Sc3MnAl3Si2 (P31m), Sb on the Si site (SbSi), 1 of 6 replaced by hybrid DFT (HSE06) (remark: not the ground state; doubtful) → substitutional energy 0.52 eV
L12 TiAl3 (Pm-3m), Sn substituting for Al, 1 in 24 by DFT (r2SCAN) (remark: doubtful) → substitutional energy 1.24 eV
AlB2-type ZrB2, Br on the B site (BrB), 1 of 16 replaced by DFT (PBEsol) → substitutional energy 8.46 eV
MnGaGe (P4/nmm), Hg on the Ga site (HgGa), 1 of 8 replaced by DFT-LDA (remark: doubtful: it includes the strain energy of another functional's geometry) → substitutional energy 1.56 eV
HfNbZn2 (P4/mmm), Sc on the Hf site (ScHf), 1 of 8 replaced by DFT (r2SCAN) → substitutional energy -0.03 eV
Sc4Ru2NiGa (R-3m), Ti on the Sc site (TiSc) (next to 3 Ga, 1 Ni, 4 Ru and 6 Sc), 1 of 16 replaced by r2SCAN+rVV10 → substitutional energy 0.07 eV
Sc3PdO (Cmcm), N on the O site (NO), 1 of 6 replaced by DFT (PBEsol) → substitutional energy 2.23 eV
beta-InSe, Ta on the Se site (TaSe), 1 of 16 replaced by hybrid DFT (HSE06) (remark: doubtful: it includes the strain energy of another functional's geometry) → substitutional energy 5.79 eV
B3P2Sb (P3m1), Te on the P site (TeP) (site 4 of 4), 1 of 16 replaced by DFT (PBEsol) → substitutional energy 2.69 eV
MnB2 (P6/mmm), N substituting for B, 1 in 16 by MS1 (remark: doubtful: it includes the strain energy of another functional's geometry) → substitutional energy 2.66 eV
Rh4Co5 (I4/mmm), Fe on the Co site (FeCo) (next to 8 Co and 4 Rh), 1 of 15 replaced by PET-OMat-S (machine-learned potential) → substitutional energy -0.08 eV
NbS2 (P-6m2), As on the S site (AsS) (site 3 of 4), 1 of 24 replaced by optB88-vdW (remark: doubtful: it includes the strain energy of another functional's geometry) → substitutional energy 2.23 eV
Rh2CuSi (Fm-3m), Pd substituting for Rh, 1 in 16 by hybrid DFT (HSE06) → substitutional energy 0.17 eV
RuCo2Ni2Al5 (Cm), Zn on the Co site (ZnCo) (14-fold site), 1 of 6 replaced by DFT (r2SCAN) (remark: doubtful: it includes the strain energy of another functional's geometry) → substitutional energy 1.20 eV
Ca5In2 (C2/c), Hg on the In site (HgIn), 1 of 8 replaced by DFT (PBEsol) → substitutional energy 0.06 eV
Ga4PAs2Sb (Pm), Ge substituting for As (site 1 of 2), 1 in 8 by DFT (r2SCAN) (remark: doubtful) → substitutional energy 1.11 eV
ScNi2Al2 (P4/nmm), Ta on the Sc site (TaSc), 1 of 8 replaced by r2SCAN+SOC (remark: doubtful: it includes the strain energy of another functional's geometry) → substitutional energy 1.56 eV
Ga4GeSb2Se (I-42m), Sn on the Sb site (SnSb), 1 of 10 replaced by BLYP (remark: doubtful: it includes the strain energy of another functional's geometry) → substitutional energy 0.83 eV
Hf3TiTe8, Bi on the Te site (BiTe) (next to 3 Hf) in a sheet, 1 of 24 replaced by GAM (remark: doubtful: it includes the strain energy of another functional's geometry) → substitutional energy 1.48 eV
MgRh2In (Fm-3m), Pt on the Rh site (PtRh), 1 of 16 replaced by DFT (r2SCAN) → substitutional energy -0.50 eV
PdAgF4 (C2/c), O substituting for F (2-fold site), 1 in 16 by DFT (r2SCAN) → substitutional energy 1.44 eV
orthorhombic GeS, Sb on the Ge site (SbGe), 1 of 16 replaced by hybrid DFT (HSE06) (remark: doubtful: it includes the strain energy of another functional's geometry) → substitutional energy 1.29 eV
Sc3CoIn3Ge2 (P31m), Pb on the Ge site (PbGe), 1 of 6 replaced by DFT (r2SCAN) → substitutional energy 1.16 eV
Ti2Ni2Cu2InAl (P-4m2), Ta on the Ti site (TaTi) (14-fold site), 1 of 8 replaced by DFT (r2SCAN) → substitutional energy 0.75 eV
Ba2FeTaO6 (Fm-3m), Ni on the Fe site (NiFe), 1 of 4 replaced by r2SCAN+rVV10 (remark: not the ground state) → substitutional energy 2.12 eV
Y4SiAs2Se (I-4m2), Sb on the As site (SbAs) (site 2 of 2), 1 of 8 replaced by DFT (r2SCAN) → substitutional energy 1.19 eV
rhombohedral BaBiO3, Pb on the Bi site (PbBi) (site 1 of 2), 1 of 6 replaced by r2SCAN+rVV10 → substitutional energy 0.45 eV
Zr2Cu2Zn (P4/mbm), In substituting for Zn, 1 in 6 by vdW-DF3-opt2 (remark: doubtful: it includes the strain energy of another functional's geometry) → substitutional energy -0.52 eV
15R-SiC, Sn on the Si site (SnSi) (site 3 of 5), 1 of 20 replaced by DFT (PBEsol) → substitutional energy 3.06 eV
Na2AgTlF6 (R3), Pb on the Tl site (PbTl), 1 of 4 replaced by WC (remark: doubtful: it includes the strain energy of another functional's geometry) → substitutional energy -0.81 eV
Pt5Se6Te4 (P3m1), P on the Se site (PSe) (site 4 of 6), 1 of 18 replaced by PET-OMAD-S (machine-learned potential) (remark: doubtful: it includes the strain energy of another functional's geometry) → substitutional energy 0.13 eV
Ni5GaSe8 (I-4m2), N on the Se site (NSe) (next to 1 Ga and 3 Ni), 1 of 16 replaced by hybrid DFT (HSE06) → substitutional energy 2.16 eV